Calculated properties

Ca8RhAg2 intermetallic (C2/m)
functional: PET-OMat-S (machine-learned potential)
average volume per atom: 31.1 Å³/atom

Ru5Ir intermetallic (P-62m)
functional: r2SCAN+SOC
average volume per atom: 13.6 Å³/atom